{"compound": "Ni6PdIr2Pt3", "space_group": "#25", "method": "PET-OMat-S (machine-learned potential)", "wavenumber of the lowest-lying optical phonon at the Brillouin zone centre (negative if imaginary) [1/cm]": 71.21}
{"compound": "SnNi2Sb", "space_group": "#187", "method": "DFT-r2SCAN", "electronic density of states near the Fermi level (within about 0.2 eV) [states/eV per atom]": 0.477, "⟨v_F⟩ [10⁵ m/s]": 6.779}